First-principles data

When the etch step (*N)3SiF + HF(g) + NH3(g) → (*N)2SiF2 + *NH + NH3(g) (HF breaking the Si-N back bond, with NH3 as the proton's relay) on β-Si3N4(10-10) with 4.5 NH2 and 4.5 NH per nm² (1.32 nm² cell) is calculated with rev-vdW-DF2//r2SCAN+rVV10 (remark: not checked against measurements), the energy change on co-adsorbing the two unreacted molecules (negative means bound) is -1.43 eV, the ΔE_rxn with reactants and products at infinite separation is -0.30 eV, the reaction energy ΔE at the most favourable site found (isolated reactants to isolated products) is -0.61 eV and the relative energy of the adsorbed product state (separated reactants = 0) is -0.73 eV.

When the etch step *TiCl + *O + HF(g) + H2O(g) → *TiCl-F + *O-H + H2O(g) (HF splitting its H-F bond over TiCl and O, with H2O as the proton's relay) on chlorinated rutile TiO2(110) surface with 2.6 terminal and 2.6 bridging Cl atoms per nm² (1.15 nm^2 surface supercell) is calculated with ωB97M-V//r2SCAN+rVV10 (remark: not checked against measurements; includes the strain of a crowded layer; sensitive to the slab's thickness), the total co-adsorption energy of the two molecules in the initial state, negative for binding is -2.08 eV.

We ran HSE06-D3(BJ)//r2SCAN+rVV10 on the etch step (*O)3SiF + HF(g) + H2O(g) → (*O)2SiF2 + *OH + H2O(g) (HF breaking the Si-O back bond, with H2O as the proton's relay) on α-cristobalite SiO2(101) with 4.9 NH2 per nm² (supercell cross-section 1.63 nm²) (remark: not checked against measurements; a proton is already shared or passed in the adsorbed state; other bonds change too; the surface is metastable, as it has a lower form) and found that its energy change on co-adsorbing the two unreacted molecules (negative means bound) is -1.19 eV.

We ran r2SCAN+rVV10 on the reaction N-TiCl3* + NH3 + NH3 → N-TiCl2(NH2)* + NH3·HCl (co-reactant's ligand exchange; following N-H* + TiCl4 → N-TiCl3* + HCl; the grafted Ti is bonded to one N and two NH of the surface) on NH-terminated TiN(111) with NH at every N site of the next layer (periodic surface cell, 0.93 nm²) (remark: not checked against measurements) and found that its co-adsorption energy of the two molecules in the initial state, with negative values meaning binding is -1.32 eV and its energy change from separated reactants to products still adsorbed on the surface is -0.63 eV.